First-principles data

rev-vdW-DF2 on r²SCAN+rVV10 geometries gives one H2 molecule on free-standing pristine monolayer 1H-MoS2 (remark: r2SCAN+rVV10 missed its lab check on the few such cases measured; assumes that the spin changes freely; the gas bonds to the opening on its way, and may stay there; the molecule splits and forms again on the way; partly strain, at r2SCAN+rVV10's lattice constant) a barrier to pass through the sheet from its physisorption well of 4.41 eV.